{"compound": "CMnO3", "space_group": "Pnma", "method": "r²SCAN+U", "elastic constant C44 [GPa]": 67.8, "elastic constant C55 [GPa]": 39.1, "elastic constant C66 [GPa]": 36.1}
{"compound": "Ni4RhCu4", "space_group": "I4/mmm", "method": "r²SCAN", "plasma frequency ωp [eV]": 5.44, "rms Fermi velocity ⟨v_F²⟩^(1/2) [×10⁵ m/s]": 3.74, "product of resistivity and mean free path [×10⁻¹⁶ Ω m²]": 7.86, "smallest principal plasma frequency [eV]": 5.37, "maximum plasma frequency [eV]": 5.59, "electrical resistivity times electron mean free path (ρ·λ) for transport along the best axis [×10⁻¹⁶ Ω m²]": 7.03}
{"compound": "B2GaMn2", "space_group": "Cmmm", "method": "r²SCAN", "interband part of Im ε(ω) at a photon energy of 3 eV": 13, "interband part of Im ε(ω) at a photon energy of 5 eV": 9.3}
{"compound": "Hf2La2O7", "space_group": "P21", "method": "HSE", "calculated minimum direct band gap [eV]": 5.88, "calculated Eg (with SOC) [eV]": 5.86, "calculated spin-orbit-corrected direct band-gap energy [eV]": 5.86, "observed": "Hf2La2O7 (Fd-3m): band gap = 5.6 eV (film, photoconductivity)"}
{"compound": "O2RbSc", "space_group": "R-3m", "method": "r²SCAN", "Eg (r2SCAN, no SOC) [eV]": 3.84}
{"compound": "Ag3GePd6", "space_group": "P21/m", "method": "r²SCAN", "average net Bader charge per Pd atom [e]": -0.15, "average net Bader charge per Ag atom [e]": 0.11, "average net Bader charge per Ge atom [e]": 0.58}
{"compound": "Fe2GeNb", "space_group": "Fm-3m", "method": "r²SCAN", "remark": "metallic, and in good metals electrons carry most of the heat", "K/G": 1.96, "longitudinal speed of sound [km s⁻¹]": 5.81, "shear wave velocity [km s⁻¹]": 3.20, "Debye velocity [km s⁻¹]": 3.57, "Debye temperature [K]": 450, "glass limit of κ_lat [W m⁻¹ K⁻¹]": 1.2}
{"compound": "S4Sb2Sr", "space_group": "P21/c", "method": "r²SCAN with spin–orbit coupling", "spin-orbit-induced spin splitting in the valence band [meV]": 0.00, "linear-in-k valence-band spin-splitting parameter [eV Å]": 0.00, "CB spin splitting [meV]": 0.00, "coefficient α of the linear-in-k spin splitting in the conduction band [eV Å]": 0.00}
{"compound": "AmPt", "space_group": "Cmcm", "method": "r²SCAN", "enthalpy of formation [eV per atom]": -1.0}
{"compound": "EuKO12P4", "space_group": "P21", "method": "r²SCAN shifted to the HSE06 gap", "threshold energy for direct absorption of 1 per micrometer [eV]": 3.38, "calculated absorption onset energy minus bandgap [eV]": 0.01, "threshold energy for direct absorption of 10 per micrometer [eV]": 3.44, "α_direct at λ = 589 nm [per μm]": 0.00, "photovoltaic efficiency limit of a 0.5 μm film from direct optical transitions [%]": 1.8}
{"compound": "Ag3Cl3F2", "space_group": "Cm", "method": "r²SCAN", "shortest Ag–F bond length [Å]": 2.09, "shortest Ag–Cl bond length [Å]": 2.40}
{"compound": "CdHfK2Se4", "space_group": "P2/m", "method": "r²SCAN+rVV10 shifted to the HSE06 gap", "refractive index extrapolated to infinite wavelength": 2.54, "ε∞": 6.46, "refractive index at a wavelength of 589 nm": 2.82, "Δn(λ → ∞)": 0.300, "optical anisotropy Δn (589 nm)": 0.481, "threshold energy for direct absorption of 1 per micrometer [eV]": 1.59}
{"compound": "NiAl2Si", "space_group": "Pnma", "method": "r²SCAN", "unscreened Drude plasma energy [eV]": 4.87, "minimum Drude plasma frequency over polarization directions [eV]": 4.21, "lowest plasmon frequency [eV]": 18.20, "−ε1/ε2 at 633 nm": 0.02, "solar absorptance of an opaque sample [%]": 37, "visible transmittance T_vis at a film thickness of 10 nm [%]": 16}
{"compound": "B2Co5Mg2Nb", "space_group": "P4/mbm", "method": "r²SCAN", "shortest Co–B bond length [Å]": 2.05, "shortest Nb–Co bond length [Å]": 2.52, "shortest Mg–B bond length [Å]": 2.55}
{"compound": "N2SSbZr4", "space_group": "P-6m2", "method": "r²SCAN", "DOS at the Fermi level (SOC included) [per eV per atom]": 0.31}
{"compound": "Er6Ni2Ga", "space_group": "Immm", "method": "r²SCAN", "interband part of Im ε(ω) at a photon energy of 0.5 eV": 61, "interband part of Im ε(ω) at a photon energy of 0.75 eV": 44, "interband part of Im ε(ω) at a photon energy of 1 eV": 40, "interband part of Im ε(ω) at a photon energy of 1.25 eV": 31, "interband part of Im ε(ω) at a photon energy of 1.5 eV": 28, "interband part of Im ε(ω) at a photon energy of 2 eV": 20}
{"compound": "AlCTi2", "space_group": "R3m", "method": "r²SCAN", "optical reflectivity R at 450 nm [%]": 43, "optical reflectivity R at 550 nm [%]": 44, "optical reflectivity R at 633 nm [%]": 45, "optical reflectivity R at 650 nm [%]": 44}
{"compound": "Fe2RuSi", "space_group": "P4mm", "method": "r²SCAN", "highest spin moment in any atom-centred sphere [μB]": 3.04}
{"compound": "Ca3Ga2Sn4", "space_group": "C2/m", "method": "r²SCAN", "number of electrons in occupied 5p states per Sn atom": 3.2, "tin 5p band centre (filled states only, Fermi level at zero) [eV]": -1.96}
{"compound": "Se2SnTa", "space_group": "P63/mmc", "method": "r²SCAN", "enthalpy of formation [eV per atom]": -0.7}
{"compound": "Mg2PtSc", "space_group": "F-43m", "method": "r²SCAN", "average Bader volume of Sc [Å3]": 12.1, "average Bader volume of Mg [Å3]": 7.1, "average Bader volume of Pt [Å3]": 46.5}
{"compound": "As4Ca3Cu3O16", "space_group": "P21/c", "method": "r²SCAN", "density of states effective mass for electrons [m_e]": 9.3, "effective density of states in the conduction band at 300 K [cm⁻³]": 7.1e+20, "energy separation to the next conduction band of the same spin [eV]": 0.00, "spin splitting between the conduction band edges [eV]": 0.02, "effective hole mass [m_e]": 8.0, "density of states effective mass of holes [m_e]": 6.5}
{"compound": "Ca4Ir7Sb6", "space_group": "Im-3m", "method": "r²SCAN", "modulus of rigidity (G) [GPa]": 76.9, "Young's modulus [GPa]": 193, "Poisson's ratio": 0.25, "calculated density [g/cm^3]": 11.2, "bulk modulus [GPa]": 131, "AU": 0.04}
{"compound": "ε-Ag3Sn", "method": "r²SCAN", "enthalpy of formation [eV per atom]": 0.0, "observed": "formation enthalpy = -16.7 kJ/mol (ε, 298 K, nominal composition Ag0.744Sn0.256, tin solution calorimetry)"}
{"compound": "AcSc(PO4)2", "space_group": "P-3m1", "method": "r²SCAN", "average volume per atom [Å^3/atom]": 14}
{"compound": "Cs4O3Zn", "space_group": "P21/c", "method": "r²SCAN+rVV10", "Vzz at the Zn nucleus [×10²¹ V/m²]": 20.2, "η of the EFG at Zn": 0.02, "size of the Zn NMR quadrupolar coupling CQ [MHz]": 59.7, "highest Zn NQR frequency [MHz]": 17.9}
{"compound": "Bi3Rb4Te8U", "space_group": "R-3m", "method": "r²SCAN+rVV10", "energy above the hull (EAH) [meV atom⁻¹]": 4, "energy of cohesion [eV per atom]": 3.17, "calculated density [g/cm^3]": 6.01, "ΔHf (incl. SOC) [eV per atom]": -0.799}
{"compound": "InMgSr2", "space_group": "Fm-3m", "method": "r²SCAN", "unscreened Drude plasma energy [eV]": 4.14, "lowest plasmon frequency [eV]": 9.89, "−ε1/ε2 at 633 nm": 0.35, "solar absorptance of an opaque sample [%]": 38, "visible transmittance T_vis at a film thickness of 10 nm [%]": 28, "average interband ε₂ between 800 and 2500 nm": 22}
{"compound": "Cl8Na2PbPu", "space_group": "P2/m", "method": "r²SCAN+U", "μ_0M_s [T]": 0.13}
{"compound": "Ni2SbSc5", "space_group": "I4/mcm", "method": "r²SCAN", "μ_0M_s [T]": 0.027, "spin polarization at the Fermi level [%]": 19}
{"compound": "BCF6K", "space_group": "P21/c", "method": "r²SCAN", "bulk modulus B [GPa]": 19}
{"compound": "CaIrZn", "space_group": "Imma", "method": "r²SCAN", "real part of the dielectric function at 633 nm": -5.5, "ε″(633 nm)": 17}